Calculated properties

monoclinic Y$_2$Zn$_2$TaN$_5$ (No. 8)
functional: r2SCAN
ρ$_{calc}$: 6.95 g/cm³
decomposition energy (negative if stable): 41 meV/atom

monoclinic Au$_3$GaO$_4$ (No. 5)
functional: r2SCAN
ρ$_{calc}$: 10.24 g/cm³
atomization energy per atom: 3.70 eV/atom

InAlS2 (P3m1)
functional: optB86b-vdW
ρ$_{calc}$: 3.42 g/cm³
decomposition energy (negative if stable): 136 meV/atom

hexagonal ReFe$_6$B$_3$ (No. 186)
functional: r2SCAN
ρ$_{calc}$: 9.16 g/cm³
atomization energy per atom: 5.54 eV/atom
D(E$_F$): 0.427 per eV per atom

tetragonal Sc$_2$Ir (No. 140)
functional: r2SCAN
ρ$_{calc}$: 7.78 g/cm³
decomposition energy (negative if stable): 27 meV/atom
atomization energy per atom: 5.87 eV/atom
D(E$_F$): 1.11 per eV per atom

YSc5N6 (C2/m)
functional: r2SCAN
ρ$_{calc}$: 4.61 g/cm³
decomposition energy (negative if stable): 39 meV/atom
atomization energy per atom: 6.52 eV/atom

PtInSi2 (P21/m)
functional: r2SCAN
ρ$_{calc}$: 7.99 g/cm³
decomposition energy (negative if stable): 36 meV/atom

tetragonal CuGa$_3$O$_5$ (No. 129)
functional: r2SCAN
ρ$_{calc}$: 5.83 g/cm³
decomposition energy (negative if stable): 290 meV/atom
atomization energy per atom: 4.50 eV/atom
D(E$_F$): 0.10 per eV per atom

monoclinic BaY$_2$WTe$_6$ (No. 11)
functional: r2SCAN
ρ$_{calc}$: 5.72 g/cm³
decomposition energy (negative if stable): 66 meV/atom
atomization energy per atom: 4.45 eV/atom
D(E$_F$): 0.12 per eV per atom

Ti2GeO2 (P1)
functional: r2SCAN
ρ$_{calc}$: 5.48 g/cm³
decomposition energy (negative if stable): 82 meV/atom
atomization energy per atom: 6.00 eV/atom
D(E$_F$): 0.28 per eV per atom

trigonal LiBa$_4$MnW$_2$O$_{12}$ (No. 156)
functional: r²SCAN+U
ρ$_{calc}$: 6.96 g/cm³
decomposition energy (negative if stable): 37 meV/atom

tetragonal CaZnSn$_2$ (No. 129)
functional: r2SCAN
ρ$_{calc}$: 5.84 g/cm³
decomposition energy (negative if stable): 112 meV/atom
atomization energy per atom: 2.85 eV/atom
D(E$_F$): 0.46 per eV per atom

NiCoMnMo4B7N7SeS7Br3Cl3 (P-3)
functional: r²SCAN+rVV10
ρ$_{calc}$: 3.97 g/cm³
decomposition energy (negative if stable): 27 meV/atom
atomization energy per atom: 5.36 eV/atom

monoclinic KBC$_2$O$_6$ (No. 5)
functional: r2SCAN
ρ$_{calc}$: 2.33 g/cm³
decomposition energy (negative if stable): 20 meV/atom
atomization energy per atom: 5.74 eV/atom

tetragonal Mg$_3$Mn$_2$Al$_3$ (No. 123)
functional: r2SCAN
ρ$_{calc}$: 3.22 g/cm³
decomposition energy (negative if stable): 59 meV/atom
atomization energy per atom: 2.92 eV/atom
D(E$_F$): 0.38 per eV per atom

triclinic BaY$_2$SnSe$_6$ (No. 2)
functional: r2SCAN
ρ$_{calc}$: 4.48 g/cm³
decomposition energy (negative if stable): 57 meV/atom
atomization energy per atom: 4.56 eV/atom